Computed values

## NaOH in P4/nmm, #129
GW (G0W0 from PBE) results
calculated smallest direct gap: 6.370 eV

## cubic perovskite CdCsF3 in Pm-3m
PBE0@PBE results
calculated smallest direct gap: 7.512 eV

## ScSbSeTe$_2$, freestanding sheet, in-plane ε$_{xx}$ = ε$_{yy}$ = +2.4%
DFT-PBE results
calculated smallest direct gap: 0.868 eV

## SnMgSiGeN4 in Cm, +1% biaxial strain in the (001) plane
HSE06@PBE results
calculated smallest direct gap: 2.717 eV